crystal; space group; case; theory; remark; result
Sb3Se6Y; P21/m, monoclinic; -; r²SCAN; -; cell volume per atom 29 Å³/atom
AsCaI(001) surface; P21/m, monoclinic; -; r²SCAN; -; surface energy 0.0 J/m²
Ca-Rh-Sn compound CaRhSn2; Cmcm, orthorhombic; (170) slab; r²SCAN; -; surface energy 0.8 J/m²
Cr-Mn-Al compound Cr3MnAl2; P4mm, tetragonal; (110) slab; r²SCAN; on (110), next to Al, Cr and Mn; "dissociative adsorption barrier of gas-phase N2 (r2SCAN) 0.79 eV; r2SCAN activation energy for dissociation of adsorbed N2 1.21 eV; TS energy for N2 bond scission calculated with the r2SCAN meta-GGA 0.792 eV; r2SCAN energy of N2 fragments coadsorbed on neighboring sites -2.00 eV"
Tb-Ta-Os compound TbTa2Os2; I4/mmm, tetragonal; -; GGA-PBEsol; -; formation energy from the elements -0.2 eV per atom
Cu2Se2SiTe2Zn; C2, monoclinic; -; r²SCAN; -; cell volume per atom 24 Å³/atom
vanadium carbide (V8C7); P4332, cubic; He(i) defect; r²SCAN; -; "Eb of one added He atom -2.87 eV; change in cell volume induced by one extra helium atom 6.1 Å^3; change in the cell's net magnetic moment due to a single helium interstitial 0.00 μ_B"
AgCuHgSnTe4; I-4, tetragonal; -; r²SCAN+rVV10; -; cell volume per atom 32 Å³/atom
Ga2SiTe; I-42d, tetragonal; Al(i) defect; r²SCAN+rVV10; with one Ga atom pushed out of its site; change in cell volume induced by one extra aluminum atom 23.0 Å^3
copper indium gallium selenide (Cu2InGaSe4); I-4, tetragonal; -; HSE; -; calculated energy band gap 1.1 eV
indium gallium niobium oxide (InGa3Nb12O36); Cm, monoclinic; -; r²SCANh; -; calculated energy band gap 3.9 eV
perovskite-type BRh3Y; -; -; r²SCAN; -; compression modulus 193 GPa
V-Fe-Al compound V6FeAl; Pm-3, cubic; (312) slab; r²SCAN; -; surface energy 2.7 J/m²
CaLa17Sc6O36; P1; -; r²SCAN; the magnetic order is undecided; net spin moment 0.0 μB/atom
Fe-Co-Al compound Fe5CoAl6; P2/m, monoclinic; -; r²SCAN; -; "mass density 5.61 g/cm³; decomposition energy ΔEd (compound minus competing phases) 48 meV/atom; cohesive energy of the solid 4.38 eV per atom; D(EF) 0.48 per eV per atom"
Ba3Ge2Se7(100) surface; P21/c, monoclinic; -; r²SCAN+rVV10; -; surface energy 0.4 J/m²
sodium titanium oxide (Na7Ti16O32); I-42m, tetragonal; -; r²SCAN; -; "elongation of the equilibrium crystal habit 1.04; flatness of the minimum-surface-energy crystal shape 1; fraction of the Wulff shape covered by the predominant {hkl} family 42 %; average surface energy γ_avg of the Wulff particle 0.923 J/m²; E_f of a 5 nm nanoparticle -2.927 eV per atom; particle sphericity from the Wulff construction 0.92"
calcium tantalum oxide (Ca4Ta2O9); P-3c1, trigonal; -; r²SCAN; -; ε_elec from r2SCAN 3.63
HfTiAl; P63/mmc; (11-24) surface; r²SCAN; -; surface energy 2.1 J/m²
tungsten molybdenum sulfide (W3MoS8); P-6m2, hexagonal; (0001) slab; r²SCAN+rVV10; -; "semilocal electron affinity χ = E_vac − EC 4.39 eV; IE (semilocal DFT) 5.33 eV"
alpha-lithium aluminium oxide; -; -; RPA on RPBE's orbitals, for r²SCAN+rVV10's lowest face; -; surface energy γ (RPA) 1.10 J/m²
Ti-Pt-Al compound Ti6Pt7Al16; Fm-3m, cubic; -; r²SCAN; -; "shear modulus G 76 GPa; E 196 GPa"
B2HfO6Sr; R-3, rhombohedral; -; DD-RSH-CAM with spin-orbit coupling; -; calculated DD-RSH-CAM Eg(min. direct) − Eg(fundamental) 0.08 eV
titanium digermanide(041) surface; Cmcm, orthorhombic; -; r²SCAN; -; surface energy 1.1 J/m²